Simulation summary

Task: estimate the DFT-r2SCAN result for Pd5Ag2Au2 (P-1).
Answer: Fermi-level density of states g(E_F) in the presence of SOC 0.70 per eV per atom

Task: estimate the DFT-r2SCAN result for Hf3Zr4 (P63/m, no. 176).
Answer: Fermi-level density of states g(E_F) in the presence of SOC 0.73 per eV per atom and cohesive energy including spin-orbit coupling 5.77 eV per atom

Task: estimate the DFT-r2SCAN result for SrPt2GeSb (P21/m, no. 11).
Answer: Fermi-level density of states g(E_F) in the presence of SOC 0.39 per eV per atom

Q: What does DFT-r2SCAN give for HfMnGa (Amm2, no. 38)?
A: The Fermi-level density of states g(E_F) in the presence of SOC is 0.59 per eV per atom.

Task: estimate the DFT-r2SCAN result for Sc10Sn3Te3 (P-62m, no. 189).
Answer: Fermi-level density of states g(E_F) in the presence of SOC 0.53 per eV per atom

Task: estimate the DFT-r2SCAN result for Hf4ZnInC2 (P-6m2, no. 187).
Answer: Fermi-level density of states g(E_F) in the presence of SOC 0.42 per eV per atom

Task: estimate the DFT-r2SCAN result for CrUS3 (Pnma, no. 62).
Answer: Fermi-level density of states g(E_F) in the presence of SOC 0.56 per eV per atom

Task: estimate the r2SCAN+rVV10 result for Sr3Rh2Sb4 (C2/m, no. 12).
Answer: Fermi-level density of states g(E_F) in the presence of SOC 0.43 per eV per atom

Q: What does DFT-r2SCAN give for Sc2AgAuSn2 (Pm, no. 6)?
A: The Fermi-level density of states g(E_F) in the presence of SOC is 0.07 per eV per atom.

Task: estimate the DFT-r2SCAN result for Sr2Pt3In5 (Cmc21, no. 36).
Answer: Fermi-level density of states g(E_F) in the presence of SOC 0.49 per eV per atom

Q: What does r2SCAN+rVV10 give for K2SnAsO (P21/m)?
A: The Fermi-level density of states g(E_F) in the presence of SOC is 0.08 per eV per atom.

Task: estimate the DFT-r2SCAN result for Y3Pt4Al4 (Immm, no. 71).
Answer: Fermi-level density of states g(E_F) in the presence of SOC 0.58 per eV per atom and cohesive energy including spin-orbit coupling 5.50 eV per atom

Q: What does DFT-r2SCAN give for Pa2CrCo3P4 (P-4m2, no. 115)?
A: The Fermi-level density of states g(E_F) in the presence of SOC is 0.38 per eV per atom.

Task: estimate the DFT-r2SCAN result for Rb2TaPo3O12 (R-3m, no. 166).
Answer: Fermi-level density of states g(E_F) in the presence of SOC 0.18 per eV per atom

Task: estimate the DFT-r2SCAN result for YMg2Au (Cmcm).
Answer: Fermi-level density of states g(E_F) in the presence of SOC 0.58 per eV per atom

Q: What does DFT-r2SCAN give for Mg6IrZn (I4/mmm, no. 139)?
A: The Fermi-level density of states g(E_F) in the presence of SOC is 0.28 per eV per atom and the cohesive energy including spin-orbit coupling is 2.42 eV per atom.

Task: estimate the DFT-r2SCAN result for VCo2Ir (P4/mmm, no. 123).
Answer: Fermi-level density of states g(E_F) in the presence of SOC 0.65 per eV per atom and cohesive energy including spin-orbit coupling 5.29 eV per atom

Q: What does DFT-r2SCAN give for UNi2SiC (Cmcm)?
A: The Fermi-level density of states g(E_F) in the presence of SOC is 0.80 per eV per atom.

Q: What does DFT-r2SCAN give for Sr2Pd4GeBi3 (P-4m2, no. 115)?
A: The Fermi-level density of states g(E_F) in the presence of SOC is 0.51 per eV per atom.

Q: What does DFT-r2SCAN give for HfAuZn2 (Cmcm)?
A: The Fermi-level density of states g(E_F) in the presence of SOC is 0.57 per eV per atom.

Q: What does DFT-r2SCAN give for FeRh8Pt2 (C2/m, no. 12)?
A: The Fermi-level density of states g(E_F) in the presence of SOC is 1.16 per eV per atom and the cohesive energy including spin-orbit coupling is 5.24 eV per atom.

Q: What does DFT-r2SCAN give for NiSnS (Pca21, no. 29)?
A: The Fermi-level density of states g(E_F) in the presence of SOC is 0.10 per eV per atom.

Task: estimate the r2SCAN+rVV10 result for MnIn4SnSe8 (R3m, no. 160).
Answer: Fermi-level density of states g(E_F) in the presence of SOC 0.08 per eV per atom

Q: What does DFT-r2SCAN give for WRu3 (Pmmn)?
A: The Fermi-level density of states g(E_F) in the presence of SOC is 1.00 per eV per atom and the cohesive energy including spin-orbit coupling is 6.51 eV per atom.